Calculated properties

HSE06-D3//r2SCAN+rVV10 gives ClF3 adsorbed on Si(100)-(2×1), with one Cl on each dimer atom (coverage 0.85 per nm², intact) (remark: not checked against measurements; at best metastable, as a reacted form is lower in r2SCAN+rVV10) an adsorption energy, negative when adsorption is favourable of -0.18 eV.
r2SCAN meta-GGA gives an O atom (bonded to 3 In and 1 Zn; 2.54 Å from the defect) at an O vacancy holding two H (charge +2; as one H on metal and a hydroxyl; the missing O was bonded to 3 In; nearest metals In at 1.8 Å, In at 2.5 Å, In at 2.7 Å, Zn at 3.3 Å and In at 3.5 Å) in amorphous indium gallium zinc oxide with an atomic ratio of In:Ga:Zn = 3:1:1 (remark: such values missed their lab check; a learned potential made the glass) a ¹⁷O quadrupolar coupling constant C_Q of 4.23 MHz and an electric field gradient asymmetry parameter of 0.35.
r2SCAN+rVV10 gives the reaction O-H* + WF6 → O-WF5* + HF (first ligand exchange) on OH-terminated amorphous SiO2 (4.1 OH nm⁻²) (1.45 nm² cell) (remark: one patch of a glass that a learned potential made) a zero-point energy correction to the activation barrier from the adsorbed state of -0.01 eV, a ZPE contribution to the barrier height measured from the separated reactants of -0.01 eV, a change in zero-point energy upon adsorption, before any reaction of 0.00 eV and a vibrational zero-point energy of the separated products relative to the separated reactants of -0.10 eV.
RPBE//rev-vdW-DF2 predicts that H loss from CH3CH2CH2CH3* to give CH3CH2CH2CH2* and H* on Si-terminated C49-TiSi2(021) (a axis shortest, b axis longest) (remark: not checked against measurements) has a reaction energy at infinite separation of the adsorbed species of -0.01 eV.
transition-state theory on optB88-vdW//r2SCAN+rVV10 predicts that the reaction Hf(NMe2)4 → C8H23HfN4* + H* (by C-H scission; Hf(NMe2)4 = tetrakis(dimethylamido)hafnium) at a full inhibitor layer of ethanol (bound by EtOH → C2H5O* + ½ H2; 5.9 per nm²), less one molecule per cell, on clean Mo(110) (1.54 nm² cell, gas at 10 Pa) (remark: not checked against measurements; assumes that the H is carried off; the reference layer relaxed to a lower form; with estimated vibrations) has a lg(r_net / s⁻¹) per site, competing pathways excluded, T = 150 °C of -11.3, a lg(r_net / s⁻¹) per site, competing pathways excluded, T = 250 °C of -10.4 and a lg(r_net / s⁻¹) per site, competing pathways excluded, T = 350 °C of -9.7.
r2SCAN+rVV10 gives the clean Cu(100) surface after uptake of 7.9 I atoms/nm² (1.01 nm² cell) (remark: a rebuilt layer, which a real surface needn't reach; from a provisional projection) an ICOHP prior to modification, averaged over the intact Cu–Cu back bonds of a lifted surface Cu that ends up bound to 3 added I of -1.09 eV and a post-modification mean ICOHP of intact back-bonds to Cu, for lifted surface Cu bonded to 3 added I of -0.81 eV.
r2SCAN-D4//ωB97X-D3(BJ) predicts that the gas-phase dissociative electron attachment e⁻ + SeH(SMe) → Se(SMe) + H⁻ (remark: not checked against measurements) has a thermochemical onset at 0 K of 1.95 eV.
GGA-PBEsol predicts that w-GaN:Lu with Lu at 8.33% of cation sites ((0001) film at -2% biaxial strain, one quasi-random Ga44Lu4N48 cell, single domain) (remark: not checked against measurements) has an elastic stiffness coefficient c11 (Voigt notation) of 338 GPa, an elastic stiffness coefficient c12 (Voigt notation) of 153 GPa, an elastic stiffness coefficient c13 (Voigt notation) of 113 GPa, an elastic stiffness coefficient c33 (Voigt notation) of 365 GPa and an elastic stiffness coefficient c44 (Voigt notation) of 77 GPa.
ωB97X-D3(BJ) gives the transition state of the gas-phase addition MoO2(acac)2 + H2 → Mo(acac)2(OH)2 (singlet path; acac: acetylacetonate) an imaginary frequency ν‡ (absolute value) of 1921 cm⁻¹, a molybdenum–hydrogen interatomic distance for the additional bond joining the reactants of 2.41 Å and a sum of Hirshfeld atomic charges Σq over the fragment from reactant 1 of -0.06 e.
transition-state theory on optB88-vdW//r2SCAN+rVV10 gives the reaction [C4H9S]* + Ru(EtCp)2 → EtCp* + [C4H9S]Ru(EtCp) (Ru(EtCp)2 = bis(ethylcyclopentadienyl)ruthenium) at a full inhibitor layer of butanethiol (bound by BuSH → C4H9S* + ½ H2; 5.7 per nm²), less one molecule per cell, on bare Ru(0001) (1.57 nm² cell, gas at 10 Pa) (remark: not checked against measurements; an inhibitor lifts off the surface, over an unknown barrier; from a constrained structure, not a true saddle; includes a rearrangement of the surface; its electronic state is in doubt; the final products' energy is unknown; the top may be a constrained point on the way into the layer; with estimated vibrations) a lg(r_net / s⁻¹) per site, competing pathways excluded, T = 150 °C of -22.8, a lg(r_net / s⁻¹) per site, competing pathways excluded, T = 250 °C of -18.8 and a lg(r_net / s⁻¹) per site, competing pathways excluded, T = 350 °C of -16.0.
optB88-vdW//rev-vdW-DF2 predicts that gamma-ZnCl2 (remark: not checked against measurements; has imaginary modes) has a ΔE_f of -1.35 eV/atom. In experiments on ZnCl2 (tetragonal), the formation enthalpy is -415.1 kJ/mol (298 K).
rev-vdW-DF2 gives an overlayer of CH on Si-terminated HfSi(210) (b < c < a setting) (1.07 nm² cell) (remark: not checked against measurements) an integral formation energy per adsorbate at 11.2 nm⁻², CH4(g)/H2(g) references of 1.57 eV.
scalar-relativistic r2SCAN gives an isolated pair of neutral Na and La atoms (lowest electronic state found, spin-unrestricted) a ⟨S²⟩ at 0.2 Å of 2.00, a ⟨S²⟩ at 0.25 Å of 2.00, a ⟨S²⟩ at 0.3 Å of 2.01, a ⟨S²⟩ at 0.35 Å of 2.01, a ⟨S²⟩ at 0.4 Å of 2.01 and a ⟨S²⟩ at 0.45 Å of 2.01.
RPBE//rev-vdW-DF2 gives the reaction SiH2Cl2* → SiHCl2* + H* on Ni/Si-terminated NiSi(111) precovered with 1.9 acac per nm² (1.54 nm² cell, acac: acetylacetonate) (remark: it binds differently on the clean surface; the clean surface's cell may differ in width) a ΔΔE_TS (covered − clean, each vs. gas phase) of 0.10 eV.
rev-vdW-DF2 predicts that ZrI4 adsorbed on Si-terminated ZrSi2(021) (axes c < a < b) (remark: some starts fell apart, so it may be short-lived) has a shortest interfacial Zr–Si bond, adsorbate Zr to surface Si of 2.73 Å, a shortest Zr(adsorbate)–Zr(surface) bond length of 3.39 Å, a shortest interfacial I–Si bond, adsorbate I to surface Si of 2.68 Å, a shortest interfacial I–Zr bond, adsorbate I to surface Zr of 3.08 Å and a r_max(Zr–I), adsorbate-internal bonds of 3.13 Å.
LAK gives Cu3Au-type ScIr3 (r2SCAN structure) a ballistic-limit conductance per cross-sectional area, current crossing the (001) plane of 1.18 ×10¹⁵ S/m², a ballistic-limit conductance per cross-sectional area, current crossing the (110) plane of 1.18 ×10¹⁵ S/m² and a ballistic-limit conductance per cross-sectional area, current crossing the (111) plane of 1.17 ×10¹⁵ S/m².